According to transition-state theory on optB88-vdW//r²SCAN+rVV10, the reaction [C6H6N]* + HfCpCl3 → Cl* + [C6H6N]Hf(C5H5)Cl2* (HfCpCl3 = trichloro(cyclopentadienyl)hafnium) at a full inhibitor layer of aniline (bound by aniline → C6H6N* + ½ H2; 2.7 per nm²) on clean (110) facet of W (1.48 nm² cell, gas at 10 Pa) (remark: not checked against measurements; an unconfirmed saddle; the product can fall back, so it assumes a further step that takes 1 s; with estimated vibrations) has a log10 of the site-normalised net rate (s⁻¹) at 150 °C, parallel reactions not considered of -5.0, a log10 of the site-normalised net rate (s⁻¹) at 250 °C, parallel reactions not considered of -6.9 and a log10 of the site-normalised net rate (s⁻¹) at 350 °C, parallel reactions not considered of -8.1. According to transition-state theory on ωB97M-V//r²SCAN+rVV10, H2 adsorbed on a full inhibitor layer of (dimethylamino)dimethyl(octyl)silane (bound by SiMe2(nOct)(NMe2) + H* → SiC10H23* + C2H7N; 0.7 per nm²) on amorphous SiO2 with a methylated surface, used as a model of SiOCH, having 2.8 Si-CH3 and 1.4 OH per square nanometer (1.45 nm² cell) (remark: r2SCAN+rVV10 missed its lab check on layers' densities and losses; one patch of a glass that a learned potential made; the slab may have a lower form) has a log10[k_des,mol (s⁻¹)] at 150 °C of 12.8, a log10[k_des,mol (s⁻¹)] at 250 °C of 12.8, a log10[k_des,mol (s⁻¹)] at 350 °C of 12.8 and a log10[k_des,mol (s⁻¹)] at 450 °C of 12.8. According to transition-state theory on HSE06-D3(BJ)//r²SCAN+rVV10, the reaction O-H* + MoCl5 → O-MoCl4* + HCl at a full inhibitor layer of acetylacetone (enol) (bound by Hacac + OH* → C5H7O2* + H2O; 3.3 per nm²) on amorphous HfO2 with 6.7 OH per nm² (1.19 nm² cell, gas at 10 Pa) (remark: not checked against measurements; an electron may have moved between the precursor and the surface; from a constrained structure, not a true saddle; its electronic state is in doubt; one patch of a glass that a learned potential made; the adsorbed precursor is ionized, so this holds only at about one per cell; with estimated vibrations) has an Arrhenius parameter Ea for the rate constant from the adsorbed state at 400 °C of 0.72 eV and a log k (base 10, k in s⁻¹) for the surface reaction from the adsorbed state at 400 °C of 5.1. According to transition-state theory on optB88-vdW//r²SCAN+rVV10, the reaction Ru(dmpd)* + H2 → RuH* + Hdmpd on amorphous Si3N4 with 4.3 NH2 and 4.3 NH per nm², carrying the product of N-H* + Ru(dmpd)2 → N-Ru(dmpd)* + Hdmpd (1.16 nm² cell, gas at 10 Pa) (remark: not checked against measurements; a spin crossing wasn't calculated; its edge-sharing tetrahedra may be unusually reactive; one patch of a glass that a learned potential made; the precursor's own reaction is doubtful; the product can fall back, so it assumes a further step that takes 1 s; the saddle covers only part of the step; the slab has a lower form) has a log10 of the site-normalised net rate (s⁻¹) at 150 °C, parallel reactions not considered of -15.2, a log10 of the site-normalised net rate (s⁻¹) at 250 °C, parallel reactions not considered of -14.2, a log10 of the site-normalised net rate (s⁻¹) at 350 °C, parallel reactions not considered of -12.8 and a log10 of the site-normalised net rate (s⁻¹) at 450 °C, parallel reactions not considered of -9.8. According to r²SCAN+rVV10, the reaction MoOCl4 → MoCl4* + O* on Ru(0001), with a full layer of H in fcc hollows (1.01 nm² cell) (remark: not checked against measurements) has a reaction energy before product desorption, relative to the separated reactants, with the surface annealed of 0.14 eV. According to transition-state theory on r²SCAN+rVV10, the reaction SiH2(NEt2)2 → C8H21N2Si* + H* (by C-H scission; SiH2(NEt2)2 = bis(diethylamino)silane) at a full inhibitor layer of butanethiol (bound by BuSH → C4H9S* + ½ H2; 6.1 per nm²), less one molecule per cell, on clean (111) facet of Cu (1.48 nm² cell, gas at 10 Pa) (remark: not checked against measurements; an unconfirmed saddle; assumes that the H is carried off; with estimated vibrations) has a log10 of the site-normalised net rate (s⁻¹) at 150 °C, parallel reactions not considered of -20.1, a log10 of the site-normalised net rate (s⁻¹) at 250 °C, parallel reactions not considered of -16.8 and a log10 of the site-normalised net rate (s⁻¹) at 350 °C, parallel reactions not considered of -14.5. According to rev-vdW-DF2//r²SCAN+rVV10, tris(cyclopentadienyl)lanthanum adsorbed on a full inhibitor layer of butanethiol (bound by BuSH → C4H9S* + ½ H2; 5.6 per nm²), less one molecule per cell, on bare TiN(100) (1.78 nm² cell) (remark: not checked against measurements; the reference layer relaxed to a lower form) has an adsorption energy of the intact molecule, negative when bound of -0.73 eV. At the HSE06-D3(BJ)//r²SCAN+rVV10 level, the reaction MoO2(acac)2 → MoO2(acac)* + acac* (MoO2(acac)2 = bis(acetylacetonato)dioxomolybdenum) on hydroxylated m-ZrO2(-111) surface (4.5 bridging OH/nm²) (1.33 nm² cell) (remark: r2SCAN+rVV10 missed its lab check on barriers; a lower path may exist; the saddle may be that of another motion) shows a ΔE‡ relative to the separated reactants of -1.30 eV. According to optB88-vdW//r²SCAN+rVV10, the reaction Ru(C5H5)(CO)2* + H2 → RuH(CO)2* + CpH on amorphous Ta2O5 with 4.7 OH per nm², carrying the product of O-H* + RuCpEt(CO)2 → O-Ru(C5H5)(CO)2* + C2H6 (1.27 nm² cell) (remark: not checked against measurements; one patch of a glass that a learned potential made; the slab has a lower form) has a reaction energy between isolated reactants and isolated products of 1.11 eV. At the transition-state theory on r²SCAN+rVV10 level, the reaction O-H* + Ru(EtCp)(dmpd) → O-Ru(dmpd)* + EtCpH (Ru(EtCp)(dmpd) = (2,4-dimethylpentadienyl)(ethylcyclopentadienyl)ruthenium) on amorphous MoO3 with 4.1 OH per nm² (a model of molybdenum's native oxide) (1.46 nm² cell, gas at 10 Pa) (remark: this method missed its lab check on sticking probabilities; a spin crossing wasn't calculated; an approximate top, which may be no true saddle; an electron probably moves on adsorption; its electronic state is in doubt; one patch of a glass that a learned potential made; the adsorbed molecule is an ion; the path was followed in a higher electronic state; with estimated vibrations) shows a log10 of the site-normalised net rate (s⁻¹) at 150 °C, parallel reactions not considered of -6.8, a log10 of the site-normalised net rate (s⁻¹) at 250 °C, parallel reactions not considered of -3.3, a log10 of the site-normalised net rate (s⁻¹) at 350 °C, parallel reactions not considered of -1.5 and a log10 of the site-normalised net rate (s⁻¹) at 450 °C, parallel reactions not considered of -1.4. According to transition-state theory on HSE06-D3(BJ)//r²SCAN+rVV10, the reaction [C4H9S]* + Hf(NMe2)4 → NMe2* + [C4H9S]Hf(NMe2)3 (Hf(NMe2)4 = tetrakis(dimethylamido)hafnium) at a full inhibitor layer of butanethiol (bound by BuSH + NH2* → C4H9S* + NH3; 3.4 per nm²) on Si(100)-(2×1):NH2,H (one pair per dimer, NH2 confined to one side of the dimer row) (1.18 nm² cell, gas at 10 Pa) (remark: not checked against measurements; with estimated vibrations) has a log10 of the site-normalised net rate (s⁻¹) at 150 °C, parallel reactions not considered of -25.0, a log10 of the site-normalised net rate (s⁻¹) at 250 °C, parallel reactions not considered of -21.3 and a log10 of the site-normalised net rate (s⁻¹) at 350 °C, parallel reactions not considered of -18.7. According to transition-state theory on rev-vdW-DF2//r²SCAN+rVV10, the reaction [C5H14NSi]* + Hf(NMe2)4 → NMe2* + [C5H14NSi]Hf(NMe2)3* (Hf(NMe2)4 = tetrakis(dimethylamido)hafnium) at a full inhibitor layer of (dimethylamino)trimethylsilane (bound by SiMe3(NMe2) → SiC5H14N* + ½ H2; 2.0 per nm²) on bare Rh(111) (0.99 nm² cell, gas at 10 Pa) (remark: not checked against measurements; from a constrained structure, not a true saddle; its electronic state is in doubt; r2SCAN+rVV10's magnetism here may be an artefact; with estimated vibrations) has a log k (base 10, k in s⁻¹) for the surface reaction from the adsorbed state at 250 °C of -28.7. At the ωB97M-V//r²SCAN+rVV10 level, the reaction Si-H* + Hf(NEtMe)4 → Si-Hf(NEtMe)3* + HNEtMe (Hf(NEtMe)4 = tetrakis(ethylmethylamido)hafnium) on hydrogen-passivated Si0.5Ge0.5(100)-(2×1) surface with a single H on every dimer atom (1.22 nm² cell) (remark: not checked against measurements; one random arrangement of the alloy) shows a reaction energy from the separated reactants to the adsorbed products of -0.73 eV, a reaction energy between isolated reactants and isolated products of -0.23 eV, an annealed-surface reaction energy, separated reactants to separated products of -0.35 eV and a by-product desorption energy of 0.50 eV. At the transition-state theory on r²SCAN+rVV10 level, the reaction O-H* + Ru(tmm)(CO)3 → O-Ru(CO)3(tmm·H)* (Ru(tmm)(CO)3 = tricarbonyl(trimethylenemethane)ruthenium) at a full inhibitor layer of aniline (bound by aniline + OH* → C6H6N* + H2O; 4.3 per nm²) on amorphous InGaZnO4 with 6.9 OH per 100 Å² of surface (1.16 nm² cell, gas at 10 Pa) (remark: not checked against measurements; from a constrained structure, not a true saddle; one patch of a glass that a learned potential made; the slab has a lower form; with estimated vibrations) shows an Arrhenius parameter Ea for the rate constant from the adsorbed state at 250 °C of 3.51 eV, a base-10 logarithm of the Arrhenius A factor for reaction from the adsorbed precursor state in s⁻¹ at 250 °C of 12.9, a log k (base 10, k in s⁻¹) for the surface reaction from the adsorbed state at 250 °C of -20.9 and a log10 of the probability of reaction per gas-surface collision at 250 °C of -33.9. At the transition-state theory on ωB97M-V//r²SCAN+rVV10 level, the reaction Ru(C6H6)(chd·H)* + H2 → RuH(C6H6)* + chd·H2 on amorphous Al2O3 with 7.2 OH per nm², carrying the product of O-H* + Ru(C6H6)(chd) → O-Ru(C6H6)(chd·H)* (1.11 nm² cell, gas at 10 Pa) (remark: not checked against measurements; a higher saddle may lie on the way; a lower path may exist; one patch of a glass that a learned potential made; the slab has a lower form) shows a log10 of the site-normalised net rate (s⁻¹) at 150 °C, parallel reactions not considered of -8.5, a log10 of the site-normalised net rate (s⁻¹) at 250 °C, parallel reactions not considered of -5.4, a log10 of the site-normalised net rate (s⁻¹) at 350 °C, parallel reactions not considered of -3.7 and a log10 of the site-normalised net rate (s⁻¹) at 450 °C, parallel reactions not considered of -2.7. At the transition-state theory on optB88-vdW//r²SCAN+rVV10 level, bis(acetylacetonato)dicarbonylruthenium adsorbed on amorphous TiO2 with 4.1 OH per 100 Å² of surface (1.46 nm² cell, gas at 10 Pa) (remark: not checked against measurements; a lower, reacted state exists; one patch of a glass that a learned potential made) shows a log10 of the fractional coverage of physisorbed or chemisorbed intact molecules in equilibrium with the gas at 250 °C, not counting reactions of -3.3.